First-principles data

Compound	Method	Shortest bond from adsorbate Al to surface Ni [Å]	Shortest bond from adsorbate Al to surface Al [Å]	Shortest bond from adsorbate C to surface Ni [Å]	Shortest bond from adsorbate C to surface Al [Å]	Longest C-C bond length within the adsorbate [Å]	Longest Al-C bond length within the adsorbate [Å]
Al(CH2CHCH2)(CH3)2* on Al/Ni-terminated NiAl(110)	rev-vdW-DF2	2.65	2.70	2.10	2.22	1.49	2.29